SnSi2Ge3 (P3m1), uniaxially strained by +2.4% along [1-100], zero transverse strain by PBEsol => mean distance to the nearest neighbour 2.467 Å, shortest distance from Ge to its first shell of neighbours 2.401 Å, longest distance from Ge to its first shell of neighbours 2.580 Å
Si2CGe (Cm), +2% biaxial strain in the (010) plane, other dimensions held by PBEsol => mean distance to the nearest neighbour 2.065 Å, shortest distance from Ge to its first shell of neighbours 2.296 Å, longest distance from Ge to its first shell of neighbours 2.445 Å
PdNiSi2 (Pmm2), uniaxially strained by -2.25% along [001], zero transverse strain by PBEsol => mean distance to the nearest neighbour 2.301 Å, shortest distance from Pd to its first shell of neighbours 2.354 Å, longest distance from Pd to its first shell of neighbours 2.799 Å
Sn5SbAs6 (Cm), keeping the Bi5SbAs6 lattice by PBE => mean distance to the nearest neighbour 2.644 Å, mean distance from the Sn site to its 6 nearest neighbours 3.188 Å